Compound; Theory; Remark; Result
tetragonal tungsten disilicide (110) on top of cubic thorium dioxide (111); r2SCAN+rVV10; this method failed a lab check: work of separation; work of interfacial separation 1.14 J m⁻²
Fm-3m CeO2(111) on Fm-3m Li2O(111); r2SCAN+rVV10; -; "work of interfacial separation 0.436 J m⁻²; shortest interatomic distance across the interface 2.15 angstrom; interfacial dipole shift 0.654 eV"